DFT-r2SCAN gives CdHgZnS3 (space group P21) a calculated smallest valence-to-conduction band gap at the same k-point of 1.234 eV. DFT-r2SCAN gives the RbBiF6 (11-20) surface (space group R-3) (11.7 Å film) a specific surface energy of 0.12 J m⁻². DFT-PBEsol gives a Sn_In center (6-fold site) in In3S4 (space group I41/amd) (1 in 12) a density of electronic states g(E) within roughly 0.4 eV on either side of the Fermi level of 0.267 states/eV per atom. DFT-r2SCAN gives the (110) surface of YScCu2 (space group P4/mmm) (4.7 Å film) a specific surface energy of 1.20 J m⁻².